Calculations on KBiF4 (R-3m, No. 166) with PBEsol yield a calculated band gap of 4.67 eV. With HSE06, we obtain for LiSbS2 (Cc, No. 9) a calculated band gap of 0.99 eV. Calculations on ThTeS (Pnma) with HSE06 yield a calculated band gap of 0.71 eV. Calculations on Na2SrO2 (P-3m1, No. 164) with r²SCAN+rVV10 yield a calculated band gap of 3.39 eV. With r2SCAN, we obtain for BaPdBr6 (R-3) a calculated band gap of 0.95 eV. Calculations on KNaTi2O5 (Cm, No. 8) with HSE06 yield a calculated band gap of 5.10 eV. With r2SCAN, we obtain for MgCdPb (P4mm, No. 99) a calculated band gap of 0.00 eV. Calculations on Li4(O2)F3 (C2/m) with r2SCAN yield a calculated band gap of 1.03 eV.